First-principles data

When the (0 0 1) surface of Cu2Ac2O5 in C2/m (9.8 Å film) is calculated with DFT-PBEsol, the work function is 2.57 eV.
When the (10-10) surface of Hf6Sb2As in P-62m (19.4 Å film) is calculated with r2SCAN+SOC, the work function is 4.01 eV.